Compound  Symmetry  Method  Result
tetragonal RhSr2H5  I4mm, no. 107  r²SCAN  nearest neighbours (Rh–H) 1.67 Å; nearest neighbours (Sr–H) 2.67 Å
tetragonal AlZn3Sr2Ge4  P-4m2, no. 115  r²SCAN  nearest neighbours (Zn–Ge) 2.50 Å; nearest neighbours (Al–Ge) 2.62 Å; nearest neighbours (Sr–Zn) 3.35 Å
tetragonal CuRuZr4  P4/mmm, no. 123  r²SCAN  nearest neighbours (Zr–Ru) 2.82 Å; nearest neighbours (Zr–Cu) 2.87 Å
hexagonal Nb2SiC  P6_3/mmc, no. 194  r²SCAN  nearest neighbours (Nb–C) 2.21 Å; nearest neighbours (Nb–Si) 2.65 Å
tetragonal AlFe7  I4/mmm, no. 139  r²SCAN  nearest neighbours (Fe–Fe) 2.45 Å; nearest neighbours (Fe–Al) 2.51 Å
NbPd6Pt2  C2/m  r²SCAN  nearest neighbours (Pd–Pt) 2.73 Å; nearest neighbours (Nb–Pd) 2.74 Å; nearest neighbours (Pd–Pd) 2.76 Å
monoclinic PtLaO3  C2/m, no. 12  r²SCAN  nearest neighbours (Pt–O) 2.01 Å; nearest neighbours (La–O) 2.37 Å
monoclinic Sn3Pt2MgSr2  Cm, no. 8  r²SCAN  nearest neighbours (Mg–Pt) 2.71 Å; nearest neighbours (Pt–Sn) 2.76 Å; nearest neighbours (Sr–Pt) 3.17 Å
tetragonal NiTlTeO6  P4_2nm, no. 102  r²SCAN+U  nearest neighbours (Te–O) 1.91 Å; nearest neighbours (Ni–O) 1.95 Å; nearest neighbours (Tl–O) 2.18 Å
tetragonal Al11Ba  I4_1/amd, no. 141  r²SCAN  nearest neighbours (Al–Al) 2.73 Å; nearest neighbours (Ba–Al) 3.51 Å
TlMgSbCl6  P312  r²SCAN+rVV10  nearest neighbours (Mg–Cl) 2.51 Å; nearest neighbours (Sb–Cl) 2.66 Å; nearest neighbours (Tl–Cl) 3.15 Å
trigonal BaLiAsF6  P312, no. 149  r²SCAN  nearest neighbours (Li–F) 2.04 Å; nearest neighbours (As–F) 2.05 Å; nearest neighbours (Ba–F) 2.62 Å
monoclinic AgYCaSe3  P2_1/m, no. 11  r²SCAN  nearest neighbours (Ag–Se) 2.63 Å; nearest neighbours (Y–Se) 2.87 Å; nearest neighbours (Ca–Se) 3.02 Å
orthorhombic GaIr2Sc6  Immm, no. 71  r²SCAN  nearest neighbours (Sc–Ir) 2.58 Å; nearest neighbours (Sc–Ga) 2.91 Å
trigonal PaTh2S3  P-3m1, no. 164  r²SCAN  nearest neighbours (Pa–S) 2.77 Å; nearest neighbours (Th–S) 2.85 Å
tetragonal SnPaN  P4/nmm, no. 129  r²SCAN  nearest neighbours (Pa–N) 2.29 Å; nearest neighbours (Sn–Sn) 3.08 Å
Mn8Si  Fmm2  r²SCAN  nearest neighbours (Mn–Si) 2.56 Å; nearest neighbours (Mn–Mn) 2.58 Å
triclinic CaP15  P-1, no. 2  r²SCAN+rVV10  nearest neighbours (P–P) 2.18 Å; nearest neighbours (Ca–P) 2.93 Å
triclinic Ni9Ti10Sb10  P1, no. 1  r²SCAN  nearest neighbours (Ti–Ni) 2.49 Å; nearest neighbours (Ni–Sb) 2.51 Å
MgHf2Ni9  P4/mmm  r²SCAN  nearest neighbours (Mg–Ni) 2.55 Å; nearest neighbours (Ni–Ni) 2.55 Å; nearest neighbours (Hf–Ni) 2.59 Å
monoclinic ThTl2I4Br2  C2/m, no. 12  r²SCAN+rVV10  nearest neighbours (Th–Br) 2.81 Å; nearest neighbours (Th–I) 3.07 Å; nearest neighbours (Tl–Br) 3.39 Å
monoclinic MnAgBrCl6  C2, no. 5  r²SCAN+U+rVV10  nearest neighbours (Mn–Cl) 2.29 Å; nearest neighbours (Br–Cl) 2.39 Å; nearest neighbours (Ag–Cl) 2.45 Å
monoclinic La6ON5  C2/m, no. 12  r²SCAN  nearest neighbours (La–N) 2.59 Å; nearest neighbours (La–O) 2.66 Å
Hf3Ru2Au  P4/mmm  r²SCAN  nearest neighbours (Hf–Ru) 2.79 Å; nearest neighbours (Hf–Au) 2.96 Å
monoclinic V2PdS6  C2/m, no. 12  r²SCAN+rVV10  nearest neighbours (Pd–S) 2.33 Å; nearest neighbours (V–S) 2.35 Å
monoclinic V4Hf2Ge3C3  C2/c, no. 15  r²SCAN  nearest neighbours (V–C) 2.04 Å; nearest neighbours (Hf–C) 2.24 Å; nearest neighbours (V–Ge) 2.66 Å
tetragonal AlFe5Mn2  I4/mmm, no. 139  r²SCAN  nearest neighbours (Fe–Al) 2.51 Å; nearest neighbours (Fe–Fe) 2.51 Å; nearest neighbours (Mn–Mn) 2.52 Å
NpPuBr6  C2/m  r²SCAN+rVV10  nearest neighbours (Pu–Br) 2.87 Å; nearest neighbours (Np–Br) 2.88 Å
Sc2CrAl3  R-3m  r²SCAN  nearest neighbours (Cr–Al) 2.64 Å; nearest neighbours (Sc–Al) 3.08 Å
monoclinic Pd3Ti2  C2/m, no. 12  r²SCAN  nearest neighbours (Ti–Pd) 2.65 Å
tetragonal WCe4O10  I4/m, no. 87  r²SCAN+U  nearest neighbours (W–O) 2.20 Å; nearest neighbours (Ce–O) 2.32 Å
trigonal Ga2Au4Mg2Ba3  P-3m1, no. 164  r²SCAN  nearest neighbours (Au–Ga) 2.65 Å; nearest neighbours (Mg–Au) 2.70 Å; nearest neighbours (Ba–Au) 3.39 Å; nearest neighbours (Ba–Ga) 3.52 Å